Calculated properties

[ωB97X-D3(BJ)] saddle point for the gas-phase HfHF3 + SiH4 → HfH2F2 + SiH3F ligand-exchange reaction, on the singlet potential energy surface: bond-forming Si···F distance = 1.79 Å, Mayer bond order between the bond-forming Si and F atoms = 0.66
[B3LYP-D4/C-PCM] second intermediate in the aqueous cleavage of the Si-F bond of Si(OH)3-F by water, 2 further explicit waters, in pure water, associative path; at this point: adduct: Si-F bond distance (bond to the leaving group) = 1.753 Å
[ωB97X-D3(BJ)] the gas-phase ligand exchange SiF2(CH2CH3)2 + Zn(C2H5)2 → SiF(CH2CH3)3 + Zn(C2H5)F: r(Si–F) of the reacting bond in the first reactant = 1.60 Å, Mayer's bond order for the reacting silicon-fluorine bond in the first-listed reactant = 1.11, atomic charge of Si in the first reactant from Hirshfeld population analysis = 0.50 e, d(Zn–C) of the reacting bond in the second reactant = 1.96 Å, BO_Mayer(Zn–C) of the reacting bond in reactant 2 = 0.97, Hirshfeld charge on Zn in the second reactant = 0.48 e